[r²SCAN+rVV10 with HSE06 band edges] Ti5Al2C3(0001)/PbS(111) (remark: this method failed a lab check: a barrier's change between two metals on one substrate): hole barrier = 0.864 eV
[r²SCAN] ordered In0.8Ga0.2N in Cmc2_1: shear modulus = 65 GPa, Young's modulus = 170 GPa
[r²SCAN+rVV10 with HSE06 band edges] SrF2(111)/Sc2O2S(0001) stack: valence offset (film less substrate) = -4.40 eV, conduction offset (film less substrate) = 1.43 eV
[r²SCAN] ZrCoSi in Pnma (remark: the magnetic order is undecided): magnetic moment = 0.3 μB per atom
[r²SCAN+rVV10] CdO(100) on MoSe2(0001): work of separation = 0.555 J/m², shortest distance across = 3.05 Å, interface dipole = -0.0132 eV
[r²SCAN] MgVO2 in I4_1/amd: bulk modulus = 181 GPa
[r²SCAN+rVV10 with HSE06 band edges] Fm-3m PbTe(110) on F-43m CdTe(110), fit 2: valence offset (film less substrate) = 0.296 eV, conduction offset (film less substrate) = -0.610 eV; vs expt.: the interface of PbTe with CdTe: valence band offset = 0.135 eV (in size, (111) face, PbTe on CdTe(111)B, photoemission), conduction band offset = 1.145 eV (in size, (111) face, PbTe on CdTe(111)B, photoemission)
[r²SCAN+rVV10 with HSE06 band edges] ZrSSe/MoSe2 van der Waals heterostructure (remark: this method failed a lab check: barrier for holes): hole barrier from the lower sheet into the upper = 0.657 eV